Calculated properties

formula	space group	system	method	static dielectric constant
InSc2Al2N5	Imm2	-	GGA-PBEsol	11.3
CaBi2ZrO6	R3	at 4.5 GPa	r²SCAN	38.3